DFT results

formula & symmetry & system & functional & single-axis r.m.s. atomic displacement √⟨u²⟩ of Sn at T = 298 K (r2SCAN meta-GGA) [Å] \\
\hline
LiScSn2 & P4/mmm & element: Sn & r2SCAN, harmonic & 0.098 \\
Heusler Rh$_{2}$CuSn & Fm$\bar{3}$m, cubic & element: Sn & r2SCAN, harmonic & 0.068 \\